crystal & space group & theory & result \\
\hline
monoclinic RhSi$_2$Y$_2$ & C2/m, No. 12 & r²SCAN+SOC & D(E) averaged from about 0.4 eV below to about 0.4 eV above E$_F$ 0.586 states/eV per atom \\
tetragonal Fe$_4$NiPt$_3$ & I4/mmm, No. 139 & PBEsol & D(E) averaged from about 0.4 eV below to about 0.4 eV above E$_F$ 0.802 states/eV per atom; spin polarization near the Fermi level -30.26 %; maximum phonon frequency at Γ (simulation cell) 266.0 cm⁻¹; largest atomic spin magnetic moment 2.762 Bohr magnetons; E$_{MCA}$ (positive: easy axis, negative: easy plane) 0.944 meV atom⁻¹; magneto-crystalline anisotropy energy (MAE) per volume (positive values favour an easy axis) 11.80 MJ/m³ \\